Computed values

L12 Cu3Zn(111), 8.4 Å thick layer; LDA (VWN) (remark: doubtful: it includes the strain energy of another functional's geometry); surface energy per unit area 1.65 J/m2
RbSnInCl6(11-20) [No. 149], 10.6 Å thick layer; PET-OMAD-S (machine-learned potential); surface energy per unit area 0.10 J/m2
CoAlGe(100) [No. 129], 7.8 Å thick layer; DFT-PBEsol; surface energy per unit area 1.58 J/m2
WRh5 [P-62m], (10-10) surface, 12.2 Å film; r²SCAN+D3(BJ)-ATM+SOC (remark: doubtful: it includes the strain energy of another functional's geometry); surface energy per unit area 3.08 J/m2
TaNb3Mo(100) [No. 2], 10.3 Å thick layer; DFT (r2SCAN); surface energy per unit area 2.65 J/m2
V10Co(110) [No. 12], 7.7 Å thick layer; DFT-PBEsol; surface energy per unit area 3.12 J/m2
orthorhombic NaBF4(100), 10.2 Å thick layer; DFT (r2SCAN); surface energy per unit area 0.16 J/m2
Mg4ZrZn5(110) [No. 123], 4.5 Å thick layer; r²SCAN+D3(BJ) (remark: doubtful: it includes the strain energy of another functional's geometry); surface energy per unit area 1.17 J/m2
NiPt [P3m1], (11-20) surface, 5.3 Å film; hybrid DFT (HSE06) (remark: doubtful: it includes the strain energy of another functional's geometry); surface energy per unit area 1.91 J/m2
Au2Pd3Sn2(001) [No. 12], 6.5 Å thick layer; r²SCAN+SOC; surface energy per unit area 0.93 J/m2
Y4SiGeS2(100) [No. 119], 8.5 Å thick layer; DFT (r2SCAN); surface energy per unit area 0.81 J/m2
ZrTiGe2O8 [Cmm2], (010) surface, 9.8 Å film; PET-OMAD-S+D3(BJ) (machine-learned potential); surface energy per unit area 1.29 J/m2